## ordered Sn0.5Ge0.5CrTe3, 2D sheet
PBE+U results
remark: doubtful: it includes the strain energy of another functional's geometry
mixing energy relative to isostructural GeCrTe3 and SnCrTe3 sheets: 6.392 meV atom⁻¹

## ZrSi2 (Cmcm), (001) surface, 3.7 Å film
DFT-LDA results
density of states N(E) averaged over approximately EF ± 0.2 eV: 0.577 states/eV per atom

## SnHfO4, (010) thin film, t_film ≈ 7 Å, surface ∥ parent {100}_tet
PW91 results
electron affinity χ: 5.4 eV

## WHfC (P3m1, #156)
DFT (PBE) results
frequency of the lowest Γ-point optical mode (negative values denote imaginary frequencies): 115.4 1/cm

## orthorhombic NiGe, (010) slab, d_slab = 6.9 Å
DFT (PBE) results
surface energy σ: 1.4 J/m²

## Th4AsP3 (Im-3m)
DFT (PBEsol) results
formation energy per atom: -1.2 eV/atom

## Ni2MnIn (Fm-3m), (110) surface, 6.4 Å film
DFT (PBE) results
work function φ: 4.5 eV

## ordered GeS0.25Se0.75, 2D sheet
DFT (PBE) results
ionisation energy: 4.3 eV

## HfSSe (P-3m1, #164), I replacing S, 1/8 substitution
DFT (PBE) results
remark: doubtful
total spin magnetic moment of the cell: 0.000 Bohr magnetons
maximum atom-resolved spin moment: 0.000 Bohr magnetons

## ordered Ge0.25Si0.75 (C2/m, #12)
GFN1-xTB (tight binding) results
Hill shear modulus: 43.50 GPa
E_Hill: 110.7 GPa
Voigt-Reuss-Hill Poisson ratio ν_VRH: 0.273
empirical Vickers hardness estimate: 6.568 GPa
speed of sound (longitudinal, polycrystalline): 6.943 km s⁻¹
polycrystalline transverse sound velocity: 3.881 km s⁻¹

## Al2PAs (Cm), Cd substituting for Al (next to 1 As and 3 P), under -3.6% of biaxial strain in the (11-20) plane ({110} on the underlying cubic axes), 1 in 18
DFT-LDA results
remark: doubtful: it includes the strain energy of another functional's geometry
energy of substitution: 2.0 eV

## Si3GeSn2 (I-4m2, #119), (100) slab, 8.3 Å thick hydrogen-passivated film
HSEsol results
electron affinity χ: 3.4 eV